Relaxed structures from a DFT study of Si on Al's site at the Sb core of the 30° Shockley partial in AlSb (F-43m)

They can include metastable forms and reference structures, such as a clean host or a free molecule. Learned potentials proposed many of the starting structures, and made any amorphous part.

The defect in the dipole's cell (Al287Sb288Si, charge -1), relaxed in r2SCAN:
576
Lattice="23.3494 -21.4254 1.0394 22.1577 21.4254 -0.9375 0 0 17.4789" pbc="T T T"
Sb 13.612 10.229 -0.395
Al 16.153 11.119 -0.262
Al 31.301 11.156 -0.328
Sb 18.729 6.675 -0.211
Sb 26.318 6.672 -0.18
Al 21.26 7.561 -0.175
Al 28.832 7.562 -0.239
Sb 21.235 10.235 -0.19
Sb 28.798 10.234 -0.241
Al 23.762 11.127 -0.184
Sb 16.184 13.802 -0.233
Al 18.723 14.691 -0.156
Al 26.291 14.702 -0.177
Al 18.798 4.001 -0.137
Al 26.393 3.999 -0.121
Sb 23.769 13.803 -0.144
Sb 18.789 17.368 -0.064
Sb 26.332 17.377 -0.089
Al 21.327 18.277 -0.038
Al 16.487 0.445 0.108
Sb 13.966 -0.474 0.184
Al 14.097 -3.17 0.324
Al 29.273 -3.123 0.251
Sb 31.916 -7.568 0.423
Sb 34.467 -3.914 0.415
Al 11.673 -6.794 0.518
Al 34.447 -6.619 0.524
Sb 11.642 -4.15 0.511
Sb 9.139 -7.614 0.647
Al 6.69 -3.133 0.776
Al 37.028 -3.069 0.909
Sb 6.806 -0.447 0.945
Al 4.329 0.462 1.06
Sb 44.875 -0.466 1.161
Al 42.385 0.447 1.229
Sb 4.613 3.133 1.329
Sb 37.193 -0.408 1.364
Al 7.175 4.013 1.394
Sb 7.238 6.691 1.5
Al 37.581 4.078 1.615
Sb 37.622 6.739 1.652
Al 9.792 7.532 1.699
Sb 35.073 3.258 1.808
Al 32.589 7.617 1.802
Sb 32.572 10.274 1.827
Al 12.346 11.163 1.761
Sb 12.423 2.958 1.869
Sb 14.89 6.631 1.874
Sb 30.097 6.676 1.937
Sb 17.424 10.223 1.936
Al 14.975 3.939 1.968
Al 30.161 4.001 2.003
Sb 22.537 6.675 2.015
Al 17.434 7.539 1.96
Al 25.057 7.561 2.006
Sb 25.022 10.234 1.996
Al 19.96 11.117 1.992
Al 27.541 11.122 1.953
Sb 19.978 13.796 2.031
Sb 27.534 13.793 1.993
Al 22.508 14.694 2.048
Sb 32.741 -0.457 2.118
Sb 20.094 3.115 2.063
Sb 27.656 3.104 2.069
Al 22.613 4.002 2.078
Sb 22.559 17.37 2.14
Al 25.084 18.282 2.113
Sb 17.817 -0.469 2.243
Sb 25.305 -0.462 2.218
Al 20.298 0.448 2.217
Al 27.816 0.432 2.18
Sb 20.398 -18.298 2.396
Al 22.92 -17.393 2.36
Sb 22.992 -14.716 2.442
Al 22.995 -6.692 2.447
Sb 22.935 -4.019 2.371
Al 17.9 -3.143 2.389
Al 25.456 -3.133 2.378
Si 12.678 0.357 2.352
Al 17.975 -13.807 2.503
Al 25.521 -13.825 2.454
Sb 17.98 -11.136 2.528
Sb 25.548 -11.148 2.483
Al 20.497 -10.252 2.481
Al 28.082 -10.267 2.536
Sb 20.475 -7.578 2.461
Sb 28.075 -7.588 2.502
Al 15.44 -6.731 2.534
Sb 15.405 -4.058 2.468
Sb 30.566 -4.017 2.479
Al 33.092 -3.081 2.531
Al 12.953 -10.331 2.645
Al 30.608 -6.695 2.582
Al 35.055 0.718 2.616
Sb 33.17 -11.193 2.69
Sb 12.955 -7.684 2.656
Sb 35.718 -7.563 2.741
Al 10.435 -3.327 2.748
Al 7.889 -6.741 2.854
Sb 7.891 -4.074 2.937
Al 38.267 -6.706 2.98
Sb 38.324 -4.027 3.07
Al 40.887 -3.147 3.169
Sb 3.057 -0.458 3.214
Al 8.024 0.482 3.158
Sb 10.435 -0.689 3.32
Al 0.571 0.456 3.284
Sb 41.143 -0.477 3.398
Al 38.648 0.397 3.504
Sb 8.467 3.106 3.589
Sb 38.801 3.099 3.751
Sb 11.078 6.589 3.909
Al 36.371 7.609 3.86
Al 11.061 3.879 3.978
Al 33.87 4.18 4.005
Sb 33.831 6.819 3.995
Al 13.608 7.54 4.032
Sb 13.613 10.237 3.97
Al 31.311 11.128 4.036
Al 28.836 7.563 4.128
Sb 28.799 10.232 4.127
Al 16.153 11.128 4.108
Sb 16.175 13.813 4.139
Sb 16.299 3.117 4.188
Sb 31.428 3.106 4.176
Al 18.824 4.012 4.233
Al 26.391 3.996 4.248
Sb 18.738 6.682 4.159
Sb 26.322 6.669 4.189
Al 21.267 7.565 4.193
Sb 21.238 10.238 4.178
Al 23.763 11.128 4.184
Sb 23.768 13.802 4.223
Al 18.716 14.695 4.218
Al 26.29 14.698 4.191
Al 31.523 0.409 4.328
Sb 23.881 3.106 4.275
Sb 18.772 17.372 4.318
Sb 26.324 17.372 4.273
Al 21.309 18.279 4.339
Sb 14.095 -0.462 4.439
Sb 21.544 -0.456 4.42
Sb 29.023 -0.464 4.411
Al 24.046 0.435 4.398
Al 16.58 0.464 4.388
Sb 24.162 -18.292 4.541
Al 21.669 -3.128 4.548
Al 19.144 -17.401 4.598
Al 26.702 -17.389 4.557
Sb 26.78 -14.712 4.643
Al 21.733 -13.825 4.635
Sb 24.261 -7.583 4.643
Sb 19.162 -4.024 4.581
Sb 26.733 -4.027 4.589
Al 14.124 -3.184 4.632
Al 29.259 -3.127 4.63
Sb 19.214 -14.721 4.673
Al 29.326 -13.841 4.723
Sb 29.362 -11.154 4.736
Sb 21.752 -11.147 4.666
Al 16.724 -10.259 4.728
Al 24.277 -10.259 4.665
Sb 16.706 -7.59 4.717
Al 19.216 -6.696 4.65
Al 26.791 -6.701 4.672
Sb 14.217 -11.162 4.826
Sb 31.919 -7.568 4.791
Sb 34.483 -3.913 4.78
Al 31.903 -10.266 4.851
Al 11.696 -6.876 4.863
Al 34.452 -6.62 4.89
Sb 11.7 -4.244 4.865
Sb 9.145 -7.637 5.012
Al 6.676 -3.131 5.148
Al 35.113 0.717 5.232
Al 37.066 -3.104 5.259
Sb 6.781 -0.445 5.33
Al 4.305 0.469 5.407
Sb 44.814 -0.462 5.557
Al 42.318 0.446 5.636
Sb 37.425 -0.477 5.716
Sb 4.619 3.133 5.695
Al 7.196 3.976 5.794
Sb 7.247 6.664 5.874
Al 37.606 4.08 5.956
Sb 37.631 6.74 6.026
Sb 35.116 3.234 6.133
Al 9.8 7.52 6.068
Al 12.345 11.162 6.13
Sb 12.45 3.07 6.213
Sb 14.918 6.678 6.241
Al 32.584 7.63 6.209
Sb 32.572 10.285 6.217
Al 14.978 4 6.334
Al 30.152 4.008 6.342
Sb 30.092 6.683 6.309
Al 17.454 7.566 6.33
Sb 17.436 10.242 6.303
Al 27.541 11.121 6.322
Sb 10.444 -0.683 6.401
Sb 20.094 3.115 6.44
Sb 27.649 3.106 6.44
Sb 22.537 6.674 6.385
Al 25.058 7.56 6.374
Sb 25.022 10.233 6.365
Al 19.97 11.126 6.361
Sb 19.985 13.801 6.397
Sb 27.535 13.792 6.359
Al 22.513 14.696 6.416
Sb 32.959 -0.395 6.473
Al 22.613 4.001 6.452
Sb 22.562 17.37 6.503
Al 25.086 18.281 6.478
Sb 17.771 -0.457 6.614
Sb 25.277 -0.464 6.613
Al 12.818 0.442 6.614
Al 20.27 0.445 6.585
Al 27.776 0.433 6.583
Al 22.906 -17.392 6.736
Sb 20.381 -18.298 6.771
Sb 22.987 -14.714 6.815
Al 25.516 -13.82 6.828
Sb 20.473 -7.577 6.843
Al 22.992 -6.692 6.823
Sb 15.391 -4.025 6.831
Sb 22.929 -4.019 6.752
Sb 30.591 -3.994 6.845
Al 17.892 -3.13 6.755
Al 25.449 -3.134 6.755
Al 17.98 -13.803 6.874
Sb 17.981 -11.133 6.908
Sb 25.549 -11.142 6.854
Al 28.085 -10.259 6.907
Al 20.497 -10.249 6.857
Sb 28.084 -7.577 6.872
Al 15.432 -6.705 6.898
Al 30.62 -6.679 6.949
Al 33.123 -3.046 6.889
Al 12.953 -10.319 7.032
Sb 12.953 -7.67 7.047
Al 10.428 -3.294 7.01
Sb 33.172 -11.202 7.056
Sb 35.713 -7.564 7.113
Al 7.888 -6.738 7.214
Sb 7.897 -4.075 7.292
Al 38.26 -6.703 7.361
Sb 38.306 -4.021 7.467
Al 8.193 0.386 7.514
Al 40.866 -3.137 7.553
Sb 3.058 -0.462 7.565
Al 0.582 0.459 7.637
Sb 41.052 -0.46 7.82
Al 38.549 0.473 7.963
Sb 8.519 3.044 7.963
Sb 38.784 3.148 8.138
Al 36.37 7.605 8.236
Al 11.087 3.899 8.341
Al 33.869 4.057 8.349
Sb 11.081 6.606 8.287
Sb 13.617 10.245 8.34
Sb 33.856 6.728 8.356
Al 13.611 7.55 8.401
Al 31.304 11.163 8.407
Sb 31.393 3.132 8.535
Sb 18.737 6.683 8.53
Al 28.833 7.564 8.501
Sb 21.238 10.239 8.55
Sb 28.801 10.237 8.497
Al 16.159 11.129 8.478
Sb 16.186 13.809 8.506
Al 31.606 0.469 8.617
Sb 16.28 3.116 8.55
Al 18.803 4.009 8.603
Al 26.392 4 8.622
Sb 26.318 6.673 8.561
Al 21.266 7.565 8.564
Al 23.764 11.128 8.555
Sb 23.769 13.803 8.592
Al 18.725 14.695 8.585
Al 26.29 14.701 8.558
Sb 26.329 17.374 8.636
Sb 29.097 -0.455 8.749
Sb 23.879 3.107 8.65
Sb 18.789 17.37 8.677
Al 21.327 18.278 8.707
Sb 14.026 -0.466 8.841
Sb 21.501 -0.453 8.802
Al 16.501 0.45 8.777
Al 24.009 0.435 8.781
Sb 24.166 -18.29 8.904
Al 26.707 -17.389 8.924
Al 21.65 -3.125 8.923
Al 19.144 -17.393 8.978
Sb 19.213 -14.714 9.049
Sb 26.784 -14.712 9.009
Al 21.733 -13.822 9.01
Sb 21.755 -11.144 9.039
Al 24.28 -10.255 9.038
Sb 24.267 -7.578 9.015
Al 19.2 -6.688 9.025
Al 26.796 -6.694 9.041
Sb 19.138 -4.014 8.959
Sb 26.743 -4.018 8.958
Al 14.114 -3.142 9.009
Al 29.272 -3.122 8.994
Al 29.331 -13.845 9.088
Sb 29.364 -11.157 9.101
Al 16.711 -10.249 9.1
Sb 16.685 -7.575 9.09
Sb 14.204 -11.156 9.214
Al 31.904 -10.268 9.216
Sb 31.916 -7.571 9.16
Al 11.674 -6.766 9.215
Sb 11.657 -4.117 9.209
Sb 34.467 -3.915 9.155
Al 34.448 -6.62 9.263
Sb 9.146 -7.607 9.378
Al 6.684 -3.129 9.513
Al 37.028 -3.07 9.65
Sb 6.785 -0.447 9.658
Al 4.311 0.462 9.752
Sb 44.869 -0.467 9.921
Al 42.38 0.446 9.98
Sb 37.196 -0.409 10.108
Sb 4.625 3.127 10.056
Al 7.209 3.96 10.139
Sb 7.252 6.656 10.232
Al 37.582 4.077 10.361
Sb 37.624 6.739 10.405
Al 9.797 7.534 10.436
Sb 35.074 3.258 10.55
Al 32.59 7.631 10.543
Al 12.347 11.165 10.501
Sb 10.297 -0.606 10.558
Sb 12.441 3.051 10.58
Sb 14.915 6.676 10.61
Sb 32.57 10.292 10.569
Al 14.956 3.995 10.698
Al 30.162 4.007 10.744
Sb 30.099 6.684 10.678
Al 17.449 7.566 10.7
Al 25.054 7.561 10.747
Sb 17.436 10.244 10.675
Sb 25.022 10.234 10.736
Al 19.97 11.13 10.732
Al 27.54 11.127 10.691
Sb 27.535 13.796 10.726
Sb 20.08 3.115 10.809
Sb 27.657 3.108 10.81
Al 22.601 3.999 10.821
Sb 22.533 6.673 10.757
Sb 19.987 13.807 10.771
Al 22.517 14.701 10.788
Al 25.102 18.285 10.849
Sb 32.745 -0.457 10.857
Al 27.81 0.434 10.924
Sb 22.573 17.376 10.878
Sb 25.297 -0.459 10.967
Sb 17.713 -0.445 11.01
Al 12.666 0.391 10.989
Al 20.222 0.444 10.972
Sb 20.397 -18.299 11.137
Al 22.918 -17.393 11.103
Sb 22.927 -4.014 11.119
Al 17.859 -3.117 11.133
Al 25.45 -3.13 11.122
Sb 22.994 -14.717 11.183
Al 17.974 -13.799 11.248
Al 25.523 -13.825 11.197
Sb 25.55 -11.148 11.224
Al 20.495 -10.246 11.226
Sb 20.47 -7.572 11.209
Sb 28.077 -7.587 11.24
Al 22.991 -6.688 11.191
Sb 15.357 -4.012 11.215
Sb 30.569 -4.019 11.219
Sb 17.977 -11.126 11.276
Al 28.085 -10.266 11.273
Al 15.411 -6.684 11.277
Al 30.612 -6.698 11.322
Al 33.094 -3.082 11.271
Sb 33.171 -11.191 11.427
Al 12.931 -10.252 11.402
Sb 12.905 -7.584 11.422
Al 10.379 -3.114 11.36
Al 35.057 0.718 11.357
Sb 35.719 -7.562 11.481
Al 7.887 -6.728 11.583
Al 38.268 -6.705 11.721
Sb 7.905 -4.073 11.652
Sb 38.327 -4.026 11.811
Al 8.219 0.408 11.828
Al 40.89 -3.148 11.913
Sb 3.102 -0.457 11.952
Al 0.606 0.451 12.029
Sb 41.147 -0.479 12.149
Al 38.652 0.392 12.249
Sb 8.495 3.064 12.334
Sb 38.805 3.092 12.491
Al 36.365 7.635 12.599
Al 11.064 3.909 12.68
Al 33.872 4.185 12.744
Sb 11.077 6.613 12.655
Sb 33.831 6.826 12.734
Sb 13.617 10.244 12.712
Al 13.609 7.548 12.769
Al 16.156 11.134 12.849
Al 31.313 11.156 12.776
Sb 16.259 3.111 12.918
Sb 31.431 3.109 12.914
Sb 18.729 6.675 12.899
Sb 26.323 6.673 12.929
Al 21.259 7.561 12.935
Al 28.837 7.574 12.868
Sb 21.237 10.236 12.919
Sb 28.803 10.246 12.866
Al 23.763 11.128 12.925
Sb 16.18 13.818 12.88
Al 26.297 14.702 12.929
Sb 23.875 3.107 13.015
Al 18.788 4 12.974
Al 26.388 3.998 12.988
Sb 23.774 13.804 12.962
Al 18.722 14.698 12.959
Sb 26.343 17.377 13.011
Sb 29.028 -0.464 13.147
Al 24.017 0.435 13.139
Al 31.526 0.411 13.066
Sb 18.783 17.375 13.06
Al 21.325 18.28 13.08
Sb 21.502 -0.451 13.163
Al 16.397 0.444 13.172
Sb 24.172 -18.294 13.275
Al 19.147 -17.403 13.339
Al 26.714 -17.397 13.287
Sb 19.133 -4.008 13.322
Sb 26.735 -4.027 13.326
Al 21.646 -3.123 13.29
Sb 13.891 -0.462 13.262
Sb 19.218 -14.722 13.412
Sb 26.789 -14.718 13.379
Al 21.736 -13.826 13.376
Al 29.334 -13.844 13.444
Sb 21.756 -11.148 13.404
Al 24.28 -10.259 13.404
Sb 24.264 -7.583 13.38
Al 19.198 -6.681 13.391
Al 26.793 -6.701 13.41
Al 14.071 -3.126 13.395
Al 29.261 -3.127 13.368
Sb 29.366 -11.156 13.467
Al 16.713 -10.234 13.468
Sb 16.682 -7.562 13.457
Sb 31.921 -7.572 13.532
Sb 34.484 -3.915 13.521
Sb 14.203 -11.128 13.563
Al 31.907 -10.27 13.592
Al 11.626 -6.656 13.605
Al 34.454 -6.622 13.631
Sb 11.567 -3.975 13.603
Sb 9.138 -7.605 13.751
Al 6.708 -3.145 13.877
Al 37.066 -3.105 14
Sb 6.917 -0.469 14.008
Al 35.112 0.718 13.972
Al 4.422 0.451 14.122
Sb 44.844 -0.462 14.302
Al 42.34 0.444 14.38
Sb 4.633 3.126 14.424
Sb 37.422 -0.478 14.457
Al 7.194 4 14.492
Sb 7.248 6.681 14.602
Al 37.607 4.079 14.689
Sb 37.633 6.739 14.75
Al 9.802 7.52 14.814
Sb 12.403 3.038 14.935
Sb 35.116 3.235 14.871
Al 32.585 7.64 14.947
Al 12.347 11.161 14.873
Sb 14.903 6.659 14.982
Sb 30.094 6.688 15.046
Sb 17.432 10.235 15.042
Sb 32.568 10.298 14.955
Al 14.934 3.974 15.065
Al 30.153 4.012 15.079
Sb 22.532 6.67 15.125
Al 17.44 7.555 15.068
Al 25.054 7.559 15.113
Sb 25.021 10.233 15.105
Al 19.967 11.123 15.101
Al 27.541 11.126 15.063
Sb 19.989 13.8 15.137
Sb 27.535 13.797 15.103
Sb 32.96 -0.396 15.211
Sb 20.079 3.111 15.175
Sb 27.651 3.108 15.177
Al 22.602 3.996 15.19
Al 22.519 14.698 15.156
Sb 22.58 17.374 15.244
Al 25.109 18.287 15.218
Sb 25.28 -0.466 15.338
Al 20.215 0.44 15.332
Al 27.777 0.434 15.314
Sb 17.694 -0.452 15.367
Al 12.54 0.391 15.441
Sb 20.39 -18.3 15.509
Al 22.917 -17.397 15.472
Sb 22.928 -4.02 15.481
Al 17.857 -3.122 15.5
Al 25.448 -3.135 15.49
Sb 22.993 -14.719 15.552
Al 17.982 -13.802 15.607
Al 25.523 -13.825 15.563
Sb 17.982 -11.132 15.635
Sb 25.553 -11.146 15.591
Al 28.088 -10.261 15.64
Al 20.498 -10.249 15.591
Sb 20.473 -7.577 15.57
Sb 28.086 -7.579 15.608
Al 15.409 -6.683 15.648
Al 22.992 -6.692 15.557
Sb 15.349 -4.005 15.583
Sb 30.593 -3.995 15.583
Al 33.124 -3.046 15.628
Al 30.622 -6.68 15.688
Sb 33.174 -11.201 15.805
Al 12.931 -10.256 15.754
Sb 12.905 -7.589 15.755
Sb 35.715 -7.564 15.855
Al 10.386 -3.116 15.887
Al 7.888 -6.727 15.96
Sb 7.903 -4.069 16.045
Al 38.262 -6.703 16.102
Sb 38.308 -4.021 16.207
Al 40.869 -3.137 16.291
Sb 3.139 -0.455 16.297
Al 8.105 0.434 16.257
Al 0.64 0.451 16.373
Sb 41.054 -0.459 16.554
Sb 10.449 -0.6 16.676
Al 38.55 0.473 16.699
Sb 8.441 3.086 16.699
Sb 38.786 3.148 16.872
Al 11.027 3.852 17.042
Sb 11.073 6.572 17.045
Al 36.37 7.6 16.954
Al 33.868 4.055 17.086
Sb 33.855 6.726 17.09
Al 13.601 7.53 17.141
Sb 16.27 3.1 17.281
Sb 31.392 3.131 17.272
Al 31.606 0.468 17.354
Sb 23.881 3.106 17.384
Sb 21.519 -0.458 17.512
Sb 29.098 -0.455 17.482
Al 24.022 0.434 17.506
Sb 24.176 -18.294 17.643
Al 19.147 -17.395 17.713
Al 26.716 -17.396 17.654
Sb 26.787 -14.717 17.746
Al 21.735 -13.824 17.744
Sb 24.268 -7.581 17.748
Sb 19.144 -4.023 17.678
Sb 26.744 -4.021 17.692
Al 21.655 -3.129 17.654
Sb 19.215 -14.716 17.782
Al 29.328 -13.835 17.816
Sb 29.362 -11.15 17.839
Sb 21.757 -11.146 17.772
Al 16.715 -10.26 17.829
Al 24.282 -10.257 17.772
Sb 16.691 -7.588 17.811
Al 19.204 -6.696 17.753
Al 26.798 -6.698 17.777
Sb 14.204 -11.161 17.909
Al 31.903 -10.265 17.958
